Task: estimate the PBEsol result for Rh2As2SeS (P21).
Answer: static dielectric constant 24.7

Task: estimate the PBEsol result for tetragonal LuCr2Si2 (lutetium chromium silicide) (I4/mmm).
Answer: lowest optical phonon frequency at Γ (imaginary shown as negative) 101.7 cm^-1

Q: What does PBEsol give for orthorhombic ZnCd3Te3S (Pmm2) (-1% axial strain in the [001] direction) (remark: without LO-TO splitting)?
A: The top zone-centre optical mode is 258 cm^-1.

Task: estimate the r2SCAN+rVV10 result for hexagonal ScInSe2 (scandium indium selenide) (P63/mmc) ((0001) in-plane biaxial strain of +1%).
Answer: calculated bandgap energy 0.28 eV